DFT results

otherwise hydrogen-covered silicon (110) surface, reaction SiH4(g) → SiH3* + H* (dissociative adsorption) at two bonded surface atoms (bare Ge and bare Ge), 1.25 nm² surface cell
functional: r2SCAN+rVV10
length of the new Si-Ge bond in the product: 2.39 Å
length of the new H-Ge bond in the product: 1.54 Å

Ge(001)-(2×1):H surface, apart from the reacting sites, reaction SiH2(g) → SiH2* (addition to dangling bonds; the Si atom bridges the two sites) at the two atoms of one dimer (bare Ge and bare Ge), 2.56 nm² surface cell
functional: r2SCAN+rVV10
length of the new Si-Ge bond in the product (shorter of two): 2.36 Å
length of the new Si-Ge bond in the product (longer of two): 2.36 Å